LDA gives the (11-20) surface plane of hcp silver in P6_3/mmc, No. 194 (7.3 Å thick film) a work function φ of 4.64 eV. Measurements on Ag (Fm-3m) find a work function of 4.3 eV (bulk).
HSE06 gives the (11-20) surface of CuCrS2 in R3m (3.5 Å film) a work function φ of 5.51 eV.
PBEsol predicts that the (10-11) surface plane of LaAu2 in P6/mmm, No. 191 (13.5 Å thick film) has a work function φ of 3.36 eV.
PBE predicts that the (110) surface plane of NiCuAl2 in P4/mmm, No. 123 (8.2 Å thick film) has a work function φ of 4.75 eV.